DFT results

O vacancy close to the o-HfO2(100)/a-SiO2 heterointerface, 5.7 Å on the HfO2 (orthorhombic) side of interface 2, site bonded to 3 hafnium atoms
functional: r2SCAN meta-GGA
remark: one site in one model; the same calculation in HSE06 missed its lab check
disproportionation energy U_eff for 2 D^q → D^(q+1) + D^(q−1), q = 0: 1.14 eV
disproportionation energy U_eff for 2 D^q → D^(q+1) + D^(q−1), q = -1: 0.00 eV

substitutional N on an O site near the amorphous Al2O3/amorphous InGaZnO4 interface, 5.2 Å from interface 2 in a-Al2O3, coordinated by 3 Al
functional: r2SCAN meta-GGA
remark: one site in one model; includes a wider rearrangement of the stack; not converged with the cell's size; an unsure charge correction; the same calculation in HSE06 missed its lab check
disproportionation energy U_eff for 2 D^q → D^(q+1) + D^(q−1), q = +2: 0.28 eV

interstitially incorporated O2 molecule in amorphous gallium-zinc oxide (Ga:Zn molar ratio of 1:2), void-adjacent site where it sits as triplet O2 in charge state 0, one O not bonded to any metal, the other bonded to Zn at 2.49 Å
functional: DD-PBE0
remark: a learned potential made the glass; not checked against measurements, and a related check on crystals missed; one site in one model
effective U of the defect: 0.11 eV

N vacancy near the interface of SiO2 on Si3N4 (model 2), 6.3 Å from interface 2 in a-Si3N4, coordinated by 3 Si
functional: HSE06 hybrid DFT
remark: one site in one model; this method missed its lab check
disproportionation energy U_eff for 2 D^q → D^(q+1) + D^(q−1), q = +1: 0.40 eV
disproportionation energy U_eff for 2 D^q → D^(q+1) + D^(q−1), q = 0: 1.09 eV

interstitial O atom near the interface of SiO2 with GaN(1-100), host a-SiO2, depth from interface 1: 0.5 Å, bonded neighbors: 2 Si at q = 0, 2 Si at q = -2
functional: TASK
remark: one site in one model; the defect moves or rebonds away from this site; not converged with the cell's size; the same calculation in HSE06 missed its lab check
disproportionation energy U_eff for 2 D^q → D^(q+1) + D^(q−1), q = -1: -0.67 eV

V_N near the SiO2/Al0.25Ga0.75N interface on the polar faces of Al0.25Ga0.75N, 3.2 Å inside Al0.25Ga0.75N from its N-polar (000-1) interface with SiO2 (interface 2), bonded to 2 Al and 2 Ga
functional: TASK
remark: one site in one model; includes a wider rearrangement of the stack; not converged with the cell's size; the same calculation in HSE06 missed its lab check
disproportionation energy U_eff for 2 D^q → D^(q+1) + D^(q−1), q = +2: 0.03 eV
disproportionation energy U_eff for 2 D^q → D^(q+1) + D^(q−1), q = +1: 2.43 eV
disproportionation energy U_eff for 2 D^q → D^(q+1) + D^(q−1), q = 0: -0.02 eV

near-interfacial V_O in an amorphous La2O3/SiO2 bilayer, both layers amorphous, 4.4 Å from interface 1 in a-SiO2, coordinated by 2 Si
functional: r2SCAN meta-GGA
remark: one site in one model; includes a wider rearrangement of the stack; not converged with the cell's size; an unsure charge correction; the same calculation in HSE06 missed its lab check
disproportionation energy U_eff for 2 D^q → D^(q+1) + D^(q−1), q = +1: 0.64 eV

near-interfacial V_O in an amorphous La2O3/HfO2 bilayer, both layers amorphous, z = 0.5 Å into a-La2O3 (z = 0 at interface 1), bonding neighbors: 1 Hf, 3 La
functional: TASK
remark: one site in one model; the same calculation in HSE06 missed its lab check
disproportionation energy U_eff for 2 D^q → D^(q+1) + D^(q−1), q = 0: 0.14 eV
disproportionation energy U_eff for 2 D^q → D^(q+1) + D^(q−1), q = -1: 0.66 eV

substitutional Zn on an Hf site near the amorphous HfO2/amorphous InGa3Zn2O8 interface, 1.3 Å from interface 2 in a-HfO2, coordinated by 6 O
functional: r2SCAN meta-GGA
remark: one site in one model; not converged with the cell's size; the same calculation in HSE06 missed its lab check
disproportionation energy U_eff for 2 D^q → D^(q+1) + D^(q−1), q = -1: 0.14 eV

interstitial O near the interface of SiO2 on 4H-SiC(1-100), 0.0 Å into the 4H-SiC from interface 2, bonded to 1 C + 1 Si at charge +1, bonded to 2 Si at charge -2
functional: HISS
remark: one site in one model; its rebonding leaves an atom further out short of a bond; its depth differs with its charge; the same calculation in HSE06 missed its lab check
disproportionation energy U_eff for 2 D^q → D^(q+1) + D^(q−1), q = 0: 3.54 eV

N at the O site near the Al0.25Ga0.75N(0001) interface with Al2O3 on top, in a-Al2O3, 1.0 Å from interface 1 with the Ga face (0001) of Al0.25Ga0.75N, bonded to 2 Al and 1 Ga
functional: r2SCAN meta-GGA
remark: one site in one model; not converged with the cell's size; the same calculation in HSE06 missed its lab check
disproportionation energy U_eff for 2 D^q → D^(q+1) + D^(q−1), q = 0: 1.78 eV

interstitial H near the interface of nitrided SiO2 on Si0.75Ge0.25(110) strained to Si, 0.5 Å into the amorphous SiO2 from interface 1, bonded to 1 N at charge +1, bonded to 1 Si at charge -1
functional: HISS
remark: one site in one model; the H stays a proton, with its electrons on the stack's own atoms; the same calculation in HSE06 missed its lab check
disproportionation energy U_eff for 2 D^q → D^(q+1) + D^(q−1), q = 0: -0.67 eV

near-interface H interstitial in the o-HfO2(100)/a-Al2O3 stack, 1.5 Å into the orthorhombic HfO2 from interface 1, bonded to 1 Hf + 1 O at charge +1, bonded to 2 Hf at charge -1
functional: HSE06 hybrid DFT
remark: one site in one model; the H stays a proton, with its electrons on the stack's own atoms; this method missed its lab check
disproportionation energy U_eff for 2 D^q → D^(q+1) + D^(q−1), q = 0: -2.85 eV

interstitially incorporated O2 molecule in amorphous indium-zinc oxide (In:Zn molar ratio of 1:5), mean over sites beside voids
functional: HISS
remark: a learned potential made the glass; not checked against measurements, and a related check on crystals missed
effective U of the defect: 0.85 eV

W vacancy (V_W) close to the interface between amorphous HfO2 and the underlying monolayer WS2, 3.1 Å from interface 2 on the monolayer WS2 side, 6-fold S-coordinated site
functional: HISS
remark: one site in one model; the carrier is trapped on other atoms nearby; not converged with the cell's size; the same calculation in HSE06 missed its lab check
disproportionation energy U_eff for 2 D^q → D^(q+1) + D^(q−1), q = +1: 0.25 eV
disproportionation energy U_eff for 2 D^q → D^(q+1) + D^(q−1), q = 0: -0.15 eV
disproportionation energy U_eff for 2 D^q → D^(q+1) + D^(q−1), q = -3: 0.58 eV

silicon vacancy near the interface between SiO2 and Si(001) in model 3, 0.5 Å into Si from interface 1, 4-fold Si-coordinated site
functional: HISS
remark: one site in one model; includes a wider rearrangement of the stack; its rebonding leaves an atom further out short of a bond; the same calculation in HSE06 missed its lab check
disproportionation energy U_eff for 2 D^q → D^(q+1) + D^(q−1), q = -1: -0.05 eV